First-principles data

InKS2 (R-3m, rhombohedral); r²SCAN+rVV10; computed lowest direct band-gap energy E_dir: 2.629 eV
1T-SSeSn, freestanding sheet, 4 layers; DFT-LDA; computed lowest direct band-gap energy E_dir: 0.777 eV
(100)-oriented AlAs2Ga surface (Pmn2_1, orthorhombic), 6.0 Å film; SCAN; computed lowest direct band-gap energy E_dir: 0.562 eV
CdO (Fm-3m), (001) surface, 9.4 Å film; HSE06 hybrid DFT; computed lowest direct band-gap energy E_dir: 2.382 eV [measured: bulk CdO (cubic, Fm-3m): smallest direct gap = 2.27 eV]